Compound, Symmetry, Functional, Shortest center-to-vertex distance in the O coordination polyhedron [Å], d_max from O to its first coordination shell [Å]
ZnCd2CaO4, Pm, DFT-PBE, 1.978, 2.307
fergusonite yttrium niobate, C2/c, DFT-PBEsol, 1.855, 1.928